Calculated properties

Ru(0001), with a quarter layer of O in hcp hollows (2×2), surface Ru atom (bonded to 9 Ru, and to C of the adsorbate; 1.2 Å below the adsorbate-free surface's top heavy atom) beside the adsorbed product of the step RuCp2 → Ru(C5H5)* + C5H5*, coverage 0.99 per nm²
functional: PBEsol ΔSCF on r2SCAN+rVV10 geometries
remark: its lab check passed, but had no case like this; the product may have lower forms
binding energy Eb of the ruthenium 3d5/2 level with respect to the Fermi energy after calibration to one experimental line: 279.69 eV
ΔEB(Ru 3d5/2) relative to the substrate line: -0.30 eV